According to HSE06 hybrid DFT, Tl3VO4 in I-43m has a HSE06 hole complexity factor of 10.8, a smallest principal hole effective mass (HSE06) of 1.88 mₑ, a m_h* in the heaviest direction (HSE06) of 1.88 mₑ, a min[E_VB1(k) − E_VB2(k)] for the top two valence bands near the VBM (HSE06) of 0.14 eV, an assured HSE06 complexity factor for holes of 5.3 and an assured DOS mass m_d* for holes from HSE06 of 6.32 mₑ. At the r2SCAN meta-GGA level, orthorhombic Al₂SiSeS₄ in Imm2, no. 44 shows a cell volume per atom of 22.8 Å3/atom. At the Boltzmann equation in r2SCAN level, rhombohedral AlRhO₃ in R3c, no. 161 (temperature: 300) shows an average lattice thermal conductivity at 300 K from the Boltzmann transport equation with r2SCAN of 36.47 W m⁻¹ K⁻¹, a minimum over directions of the r2SCAN lattice thermal conductivity (LTC) at 300 K of 35.5 W m⁻¹ K⁻¹, a κ_L anisotropy (max/min) at 300 K from the r²SCAN phonon BTE of 1.09, a mean phonon Γ/ω at 300 K (r2SCAN BTE) of 0.60 % and a r2SCAN BTE coherent share of κ_lat at 300 K of 0.58 %. According to r2SCAN meta-GGA, ScMo2O6N in Pa-3 has a net magnetization of 0.00 Bohr magnetons per atom. According to r2SCAN+rVV10, tetragonal Hf₃Bi in P4₂/n, no. 86 has a cell volume per atom of 22.8 Å3/atom. According to derived from AMSET without the carriers' screening of phonons (r2SCAN's bands fitted to HSE06's, with spin-orbit coupling), and from the phonons' Boltzmann equation (r2SCAN+rVV10), Sr3LuBi3 in Pnma has a peak n-type ZT at 600 K with the lattice thermal conductivity scaled from 300 K of 0.51. According to r2SCAN+D4, the (001) face of monoclinic Pt₄HfS₆ in C2/m, no. 12 has a surface formation energy of 0.76 J/m2. According to r2SCAN+rVV10, AlHCl2 in Immm has a D_calc of 2.39 g/cc, an energy above the convex hull of competing phases of -8 meV atom⁻¹ and a cohesive energy (E_coh) of 3.45 eV atom⁻¹. According to r2SCAN meta-GGA, cubic Ta₆AuIn in F4₁32, no. 210 has a D_calc of 16.03 g/cc, a cohesive energy (E_coh) of 6.69 eV atom⁻¹ and a DOS(E_F) of 1.232 per eV per atom. At the HSE06 hybrid DFT level, triclinic (BF₃)(CF₄)₂(SeF₄) in P1, no. 1 shows a calculated band-gap energy of 6.72 eV. According to r2SCAN meta-GGA, the (101̄1) face of hexagonal Zr₄BeB₇ in P6̄m2, no. 187 has a surface formation energy of 3.44 J/m2. According to HSE06 hybrid DFT, orthorhombic PdSi₂O₅ in Pnma, no. 62 has a calculated E_g (direct) of 3.16 eV and a D_calc of 2.53 g/cc. According to r2SCAN, of the electrons alone, at long wavelengths, tetragonal Hf₇TiO₁₆ in P4̄m2, no. 115 has a birefringence Δn of 0.006 and an index of refraction of 2.218. At the r2SCAN meta-GGA level, PbIn2S4 in Pnma shows an electronic dielectric constant of 9.15, a wavenumber of the softest optical phonon of 24 cm^-1, a top of the phonon spectrum at Γ with the LO–TO correction applied of 328 cm^-1, a maximum principal refractive index n_max of 3.03 and a mean Born effective charge Z* of indium of 3.99 e. According to r2SCAN meta-GGA, monoclinic CsSi₈H in P2₁/m, no. 11 has a G of 37 GPa and a Young's modulus of 90 GPa. According to r2SCAN meta-GGA, the (110) face of orthorhombic Mo₂NH₂ in Fdd2, no. 43 (remark: perhaps lowered by a distortion) has a surface formation energy of 0.29 J/m2.